{"formula": "La₃Sn₅", "sg": "Cmcm, No. 63", "case": "r2SCAN-relaxed structure, b < a < c", "xc": "r²SCAN + SOC", "ρλ along the a axis at constant λ [×10⁻¹⁶ Ω m²]": 31.3, "ρ₀λ product along b (constant mean free path approximation) [×10⁻¹⁶ Ω m²]": 36.0, "(ρ₀λ)_c, constant mean free path [×10⁻¹⁶ Ω m²]": 23.0, "ratio λ/⟨σ⟩ of mean free path to direction-averaged conductivity (constant λ) [×10⁻¹⁶ Ω m²]": 29.0}
{"formula": "reaction AlH(CH3)2* → Al(CH3)2* + H* on Al-terminated θ-CuAl2(001) precovered with 6.8 CH3 per nm²", "case": "simulation cell of 1.46 nm² in the surface plane", "xc": "rev-vdW-DF2", "remark": "this method puts whole depositions too far uphill; the surface itself rearranges; the layer rearranges into a higher form than its reference, and a lower one may exist", "ΔrE for separately adsorbed species [eV]": 0.30}
{"formula": "O vacancy with added NH near the interface of HfO2/SiO2 on Si0.75Ge0.25(001) strained to Si", "case": "distance to interface 1: 0.1 Å, in the a-SiO₂ that adjoins the (001)-oriented top surface of Si₀.₇₅Ge₀.₂₅ there", "xc": "HSE06", "remark": "one site in one model; not checked against measurements", "NH binding energy (positive = bound) vs. the free radical, charge state 0 before and after [eV]": 5.30, "binding energy (positive if bound) relative to a free NH radical (Fermi level at the VBM of Si0.75Ge0.25) [eV]": 5.30, "binding energy (positive if bound) relative to a free NH radical (Fermi level at mid-gap of Si0.75Ge0.25) [eV]": 5.30, "binding energy (positive if bound) relative to a free NH radical (Fermi level at the CBM of Si0.75Ge0.25) [eV]": 5.30}
{"formula": "polar dissociation of an isolated GeHI molecule to GeI⁺ and H⁻ by electron impact", "xc": "B2GP-PLYP-D3(BJ)//ωB97X-D3(BJ)", "remark": "not checked against measurements", "thermodynamic threshold energy at 0 K [eV]": 9.29}
{"formula": "TiO₂(101) (anatase, clean surface)", "case": "O atom (bonded to Mo) of intact adsorbed MoO2Cl2, adsorbate coverage of 0.86 per nm²", "xc": "r²SCAN ΔSCF on r²SCAN+rVV10 geometries", "remark": "not checked against measurements; partly dissociated, with a bond stretched by over 18%", "O 1s core-level shift with respect to Mo-bound O in gaseous MoO₂Cl₂ [eV]": -1.72, "O 1s BE shift, initial-state part (reference: O bonded to Mo in gas-phase MoO₂Cl₂) [eV]": -0.13, "core-hole screening part of the O 1s CLS relative to O bonded to Mo in an isolated MoO₂Cl₂ molecule [eV]": -1.59}
{"formula": "oxygen vacancy in amorphous In–Ga–O (In:Ga = 1:2)", "case": "independent structural model 6 with 180 atoms", "xc": "HISS + transition-state theory with r²SCAN prefactors", "remark": "a learned potential made the glass; not checked against measurements; the highest saddle's energy is only estimated; corrected for the glass's own relaxation", "log10 of the effective defect diffusivity in cm²/s at 100 °C, Fermi level at the conduction band minimum, including trapping at charge 0": -29.1, "log10 of the effective defect diffusivity in cm²/s at 200 °C, Fermi level at the conduction band minimum, including trapping at charge 0": -23.0, "log10 of the effective defect diffusivity in cm²/s at 300 °C, Fermi level at the conduction band minimum, including trapping at charge 0": -19.1, "log10 of the effective defect diffusivity in cm²/s at 400 °C, Fermi level at the conduction band minimum, including trapping at charge 0": -16.3}
{"formula": "a free-standing (101) film of 8 cation layers cut from tetragonal (P42/nmc) ZrO2", "case": "indexed on a 3.6 × 3.6 × 5.2 Å cell, with 4 × (O replaced by 2 F) on each face per 45 Å² cell", "xc": "r²SCAN+rVV10", "remark": "the same calculation in HSE06 missed its lab check; it may have no barrier to the lower form; only metastable; the k-mesh can miss a band edge", "E_vac − E_VBM(bulk) on the side with the higher vacuum level [eV]": 9.26, "IE from the bulk valence band edge (lower-E_vac face) [eV]": 9.23}
{"formula": "dissociative electron attachment to gas-phase SiF₃(OAc) yielding F⁻ and SiF₂(OAc)", "xc": "r²SCAN-D4//ωB97X-D3(BJ)", "remark": "not checked against measurements", "thermodynamic threshold energy at 0 K [eV]": 3.53}
{"formula": "glassy ZrSiO₄", "case": "reaction Si-O + H2O → Si-OH + H-O of one molecule with one Si-O bond, local environment of one typical 1.67 Å bond: 4 O around the attacked Si, 1 Si and 2 Zr around the leaving O, whose remaining bonds make 126° and 129° with that bond", "xc": "PBE0-D3(BJ) on r²SCAN+rVV10 geometries", "remark": "barely checked against measurements; a learned potential made the glass; other bonds change too; probably about 0.2 eV too low, to judge by coupled cluster on molecules; the search is unsure in glasses with a metal; the attacked bond doesn't fully break", "relative TS energy ΔETS (w.r.t. the gas-phase reactant and guest-free glass) [eV]": 1.34}
{"formula": "amorphous SiO₂ surface with an OH density of 4.1 nm⁻²", "case": "methoxo(methyl)bis(methylcyclopentadienyl)hafnium adsorbed on a full inhibitor layer of bis(dimethylamino)dimethylsilane (bound by SiMe2(NMe2)2 + H* → SiC4H12N* + C2H7N; 2.1 per nm²), lateral cell area: 1.45 nm²", "xc": "transition-state theory on HSE06-D3(BJ)//r²SCAN+rVV10", "remark": "not checked against measurements; one patch of a glass that a learned potential made; the slab has a lower form; with estimated vibrations", "Arrhenius activation energy for molecular desorption (250 °C) [eV]": 0.90, "log10[k_des,mol (s⁻¹)] at 150 °C": 8.0, "log10[k_des,mol (s⁻¹)] at 250 °C": 10.1, "log10[k_des,mol (s⁻¹)] at 350 °C": 11.5}
{"formula": "CH2NH2 adsorbed on Si-terminated TaSi2(10-12)", "xc": "r²SCAN+rVV10//rev-vdW-DF2", "remark": "the same calculation in rev-vdW-DF2 missed its lab check", "ΔEf (vs. CH₄(g), NH₃(g), H₂(g)) [eV]": 0.06}
{"formula": "β-Si3N4", "sg": "P63/m", "case": "C on N's site next to C on Si's site, charge +2, spin 1/2, on the N site with 3 Si at a mean 1.73 Å, about Cs symmetry, nucleus: Si with 4 N at 1.71 to 1.80 Å, 4.1 Å from the atom with the most spin, mean of 2 alike", "xc": "r²SCAN on HSE06 geometries", "remark": "the isotropic part lacks core polarization", "Si-29 contact hyperfine constant [MHz]": -11.6, "anisotropic ²⁹Si hyperfine constant b (A∥ = a + 2b) [MHz]": -1.35}
{"formula": "Pt₈In₂As", "sg": "P4/mmm, No. 123", "case": "crystal structure from r2SCAN", "xc": "r²SCAN + Boltzmann transport with a constant mean free path", "remark": "this method missed its lab check", "ordinary low-field Hall coefficient RH for B ∥ a at 295 K (negative for electrons) [×10⁻¹⁰ m³/C]": 6.81, "ordinary part of the weak-field Hall coefficient at 295 K for H//c (RH < 0 if electron-like) [×10⁻¹⁰ m³/C]": 9.67, "ordinary Hall effect (OHE) coefficient averaged over orientations at 295 K (weak field, negative for electrons) [×10⁻¹⁰ m³/C]": 7.76}
{"formula": "scandium-doped wurtzite GaN, 33.3% of cation sites, column-ordered along the c direction", "case": "zero stress, Ga₃₂Sc₁₆N₄₈ supercell, homogeneous polarization switching via the layered hexagonal phase", "xc": "HSE06 on r²SCAN+rVV10 geometries", "remark": "not checked against measurements", "activation barrier for ferroelectric switching [meV per formula unit]": 220.5}
{"formula": "antiphase boundary on (1 1 1) with displacement vector 1/2[1 -1 0] in L12 Al3Lu", "xc": "r2SCAN", "area-normalized excess volume [Å]": 0.22, "nearest-neighbor Al-Al distance (shortest) [Å]": 2.82, "d_min(Al-Lu) [Å]": 2.87, "nearest-neighbor Lu-Lu distance (shortest) [Å]": 3.19}
{"formula": "amorphous In-Ga-Zn-O (In:Ga:Zn = 1:3:2)", "case": "Zn atom (with a share of the trapped electrons; neighbours O at 1.98, 2.04 and 2.19 Å; nearest metal Ga at 2.37 Å; 2.45 Å from the defect) at interstitial H (charge -1; as a hydroxyl; nearest metals Ga at 2.3 Å, Zn at 2.5 Å, Ga at 2.8 Å, Zn at 2.8 Å and Ga at 2.9 Å)", "xc": "HSE06 ΔSCF on r²SCAN geometries", "remark": "not checked against measurements; a learned potential made the glass; metals trap two of the electrons, and in HSE06 such forms are almost never as stable as charge +1; without the cell's charged background, about 0.2 eV higher per unit of positive charge", "Zn 2p core-level binding energy shift relative to the Zn average in the defect-free film [eV]": 0.00}
{"formula": "reduced-density amorphous InGaZnO₄ (ρ = 5.24 g cm⁻³)", "case": "O atom (bonded to 2 In and 2 Zn; to 2 In and 1 Zn without the defect; 3.51 Å from the defect) at an O vacancy holding one H (charge +1; as H on metal; the missing O was bonded to 1 In, 1 Ga and 1 Zn; nearest metals Ga at 1.5 Å, Zn at 2.4 Å, In at 3.3 Å, Zn at 3.4 Å and Zn at 3.4 Å)", "xc": "r2SCAN", "remark": "not checked against measurements; a learned potential made the glass; without the cell's charged background, about 0.2 eV higher per unit of positive charge; with the core hole its sign may differ", "O 1s binding energy shift in the initial-state approximation, relative to the O mean in the pristine film [eV]": -0.01, "O 1s binding energy shift in the initial-state approximation, relative to the same atom without the defect [eV]": 0.25}
{"formula": "dysprosium-doped tetragonal ZrO₂ (space group P42/nmc) with Dy on 18.8% of its cation sites and compensating vacancies on 4.69% of its O sites", "case": "zero stress, one Zr₂₆Dy₆O₆₁ special quasirandom structure (SQS)", "xc": "r²SCAN+rVV10", "remark": "not checked against measurements; nearer to cubic than to tetragonal", "⟨ε∞⟩": 4.89}
{"formula": "amorphous Al₂O₃ surface with an OH density of 7.2 nm⁻²", "case": "reaction O-H* + butanal → O-(butanal·H)*, at a gas pressure of 10 Pa, in a 1.11 nm² simulation cell", "xc": "transition-state theory on optB88-vdW//r²SCAN+rVV10", "remark": "r2SCAN+rVV10 missed its lab check on sticking probabilities; includes a surface proton's move; one patch of a glass that a learned potential made; other bonds change too; the product can fall back, so it assumes a further step that takes 1 s; the slab has a lower form; with estimated vibrations", "log10 of the site-normalized net reaction rate in s⁻¹ at 150 °C, with competing channels neglected": -13.3, "log10 of the site-normalized net reaction rate in s⁻¹ at 250 °C, with competing channels neglected": -13.6, "log10 of the site-normalized net reaction rate in s⁻¹ at 350 °C, with competing channels neglected": -13.8, "log10 of the site-normalized net reaction rate in s⁻¹ at 450 °C, with competing channels neglected": -13.9}
{"formula": "B substituting for one Al atom at a depth of 2.7 Å in Al-terminated γ-TiAl(110)", "case": "Miller indices refer to the four-atom cell", "xc": "BEEF-vdW on rescaled rev-vdW-DF2 geometries", "remark": "the same calculation in rev-vdW-DF2 missed its lab check on pure metals", "reaction energy of B-for-Al substitution by BH₃ gas, with 3/2 H₂(g) and solid Al as by-products [eV]": 0.86, "impurity segregation energy, E(this site) − E(same site type 5.5 Å deep) [eV]": 0.08}
{"formula": "conversion of surface-bound cyclo[C(CHCH₃)CHCHCHCH] to cyclo[C(CHCH₂)CHCHCHCH] by O adatoms, with OH* as co-product, on Ir(211)", "xc": "r²SCAN+rVV10//rev-vdW-DF2", "remark": "not checked against measurements", "ΔrE for separately adsorbed species [eV]": -0.36}
{"formula": "gas-phase dissociative electron attachment e⁻ + IrCp(C4H6) → Ir(C4H6) + Cp⁻", "case": "ligand: butadiene", "xc": "B2GP-PLYP-D3(BJ)//ωB97X-D3(BJ)", "remark": "not checked against measurements", "thermodynamic threshold energy at 0 K [eV]": 3.90}
{"formula": "O interstitial in amorphous In-Ga-O (In:Ga = 1:1)", "case": "site with a peroxide configuration at q = 0, O–Ga = 1.91 Å and O–In = 2.34 Å on one O, O–In = 2.13 and 2.28 Å on the other, EF at the CBM, referenced to ½O₂", "xc": "r2SCAN", "remark": "a learned potential made the glass; not checked against measurements, and a related check on crystals missed; a single hole may be bound too weakly; one site in one model; includes a lasting rearrangement of the glass", "E^f (q = -1) [eV]": -0.30}
{"formula": "dissociation of adsorbed SiF₃CH₃ into adsorbed CH₃ and SiF₃ on the Si-terminated (112) surface of tetragonal WSi₂", "xc": "r²SCAN+rVV10//rev-vdW-DF2", "remark": "the same calculation in rev-vdW-DF2 missed its lab check", "energy barrier for the surface reaction from the adsorbed initial state [eV]": 1.56, "ETS − E(gas-phase reactant) [eV]": 1.22}
{"formula": "gaseous InMe2(NEt2)", "case": "name: (diethylamido)dimethylindium", "xc": "PBE0-D3(BJ)//ωB97X-D3(BJ)", "remark": "not checked against measurements", "ionisation energy (vertical) [eV]": 7.16, "adiabatic ionization energy [eV]": 6.58, "adiabatic electron affinity [eV]": 0.34, "vertical detachment energy of the anion [eV]": 1.07}
{"formula": "the gas-phase dissociative ionization e⁻ + BiBr2 → BiBr⁺ + Br + 2 e⁻", "xc": "B2GP-PLYP-D3(BJ)//ωB97X-D3(BJ)", "remark": "not checked against measurements", "thermodynamic threshold energy at 0 K [eV]": 10.26}
{"formula": "P21/c monoclinic ZrO₂ with 12.5% La and 6.25% Ge cation-site substitution and 3.12% compensating O-site vacancies", "case": "zero stress, one Zr₂₆La₄Ge₂O₆₂ special quasirandom structure (SQS)", "xc": "r²SCAN+rVV10", "mean atomic charge of La from Bader analysis [e]": 2.15, "mean atomic charge of Zr from Bader analysis [e]": 2.67, "mean atomic charge of Ge from Bader analysis [e]": 2.49, "mean atomic charge of O from Bader analysis [e]": -1.34}
{"formula": "W(110) with a terrace F density of 0.9 per nm²", "case": "etch step *WO + *F → WOF(g) (the W is an adatom, and takes F from the terrace), lateral cell area of 1.13 nm²", "xc": "r²SCAN+rVV10", "remark": "the open-shell product is less sure", "ΔZPE for the step to the separated products [eV]": -0.05}
{"formula": "COOH adsorbed on Cu(111)", "xc": "rev-vdW-DF2", "remark": "this method missed its lab check", "ΔEf (vs. H₂O(g), CH₄(g), H₂(g)) [eV]": 2.14}
{"formula": "gas-phase dissociation Co(acac) → Co + acac", "case": "acac: acetylacetonato", "xc": "PBE0-D3(BJ)//ωB97X-D3(BJ)", "remark": "not checked against measurements", "dissociation energy at 0 K [eV]": 3.66}
{"formula": "the gas-phase dissociative electron attachment e⁻ + CF3CH2CH3 → CH3CHCF3⁻ + H", "case": "parent molecule: 1,1,1-trifluoropropane", "xc": "CCSD(T)//ωB97X-D3(BJ)", "remark": "not checked against measurements", "thermodynamic threshold energy at 0 K [eV]": 3.19}
{"formula": "the gas-phase dissociation Ag(OH)⁻ → Ag⁻ + OH", "xc": "ωB97M-V//ωB97X-D3(BJ)", "remark": "not checked against measurements", "0 K dissociation energy [eV]": 2.38}